First-principles data

We ran SevenNet-l3i5 (machine-learned potential) on S substituting for O in Ba4In2O (P21/m) (1 in 4) and found that its substitution energy is 1.84 eV. We ran hybrid DFT (HSE06) on P_O in orthorhombic Ca3SiO (Imma) (1/6 substitution) (remark: doubtful: it includes the strain energy of another functional's geometry) and found that its substitution energy is 6.11 eV. When As_Se (next to 1 Cd and 3 Hg) in trigonal HgCd2SSe2 (P3m1) (1/8 substitution) is calculated with hybrid DFT (HSE06) (remark: doubtful: it includes the strain energy of another functional's geometry), the substitution energy is 1.71 eV. When Zn_Pd (12-fold site) in tetragonal InPd5Ge (P4/mmm) (1/20 substitution) is calculated with DFT (PBEsol), the substitution energy is -0.24 eV. We ran r2SCAN+SOC on Be_Hg in tiemannite (HgSe) (1/16 substitution) and found that its substitution energy is -0.91 eV. When Ta_Ti in cubic CuMoTiZr (F-43m) (1/8 substitution) is calculated with DFT (PBEsol), the substitution energy is 0.32 eV. We ran r2SCAN+D3(BJ)-ATM on P_O (site 2 of 3) in monoclinic WBa2O3F4 (Cc) (1/12 substitution) and found that its substitution energy is 6.58 eV. We ran DFT (r2SCAN) on N_Se in rhombohedral Ag3TeSe3Br (R3m) (1/12 substitution) and found that its substitution energy is 2.80 eV. We ran AM05 on Pb_Mg in hexagonal Sn3Pd3Mg2 (P6_3/mcm) (1/8 substitution) (remark: doubtful: it includes the strain energy of another functional's geometry) and found that its substitution energy is 1.36 eV. When O_N (next to 4 Ga) in tetragonal Ga2In3N5 (I-4m2) (1/25 substitution) is calculated with hybrid DFT (HSE06) (remark: doubtful: it includes the strain energy of another functional's geometry), the substitution energy is -1.91 eV. When Zn substituting for Ga in LaPt4CuGa2 (R-3m) (1 in 8) is calculated with r2SCAN+SOC, the substitution energy is 0.52 eV. When Cu substituting for Zn in MgCd2Zn2O5 (I-4m2) (1 in 10) is calculated with DFT (r2SCAN), the substitution energy is 2.43 eV.